Calculated properties

With r2SCAN+D3(BJ), we obtain for trigonal TaWCSe2 (space group P3m1, #156) a lowest zone-center optical phonon frequency (negative if imaginary) of 106.8 cm-1.
With HSE06, we obtain for orthorhombic In2TlAl2Sb5 (space group Imm2, #44) a theoretical band gap of 0.45 eV.
Calculations on orthorhombic MnPt5 (space group Cmmm, #65) (under biaxial strain of +2% in the (010) plane, other dimensions fixed) with HISS yield a DOS within ~0.2 eV of E_F of 0.316 states/eV per atom, a degree of spin polarisation around E_F of -24.61 %, a maximum site-projected spin moment of 4.456 μ_B, a strain energy per atom of 18.52 meV atom⁻¹ and a mean in-plane stress σ_∥ (positive = tensile) of 9.087 GPa.
Calculations on TaNiIr2 (space group I-4m2) with HSE06 yield a heat of formation of -0.47 eV atom⁻¹.
With SevenNet-0 (machine-learned potential), we obtain for orthorhombic WRh2 (space group Cmcm, #63) a bulk modulus B_0 of 293 GPa.
Calculations on Cu3Au-type Pt3Mg with PBEsol (remark: without LO-TO splitting) yield a top zone-centre optical mode of 285 cm-1.
With HSE06, we obtain for rhombohedral MgYPdAg (space group R3m, #160) (in the MgLaPdAg lattice) a theoretical band gap of 0.00 eV.
Calculations on ZrPd2In (space group Fm-3m) with HSE06 yield a DOS within ~0.2 eV of E_F of 0.549 states/eV per atom and an average band velocity magnitude at E_F of 4.844 10⁵ m/s.
Calculations on CaGaSi (space group Pmmm) with MACE-MPA-0 (machine-learned potential) yield a heat of formation of -0.45 eV atom⁻¹.
Calculations on hexagonal Mg3Pd2AuGa3 (space group P-62m, #189) with r2SCAN yield a theoretical band gap of 0.00 eV.
Calculations on anti-K2NiF4-type Ca4Bi2O with DSH yield a theoretical direct gap E_g,dir of 2.039 eV.
With BEEF-vdW, we obtain for HfSnPtSe3S3 (space group P1) a hole effective mass m_h* harmonically averaged over directions of 0.546 m_e.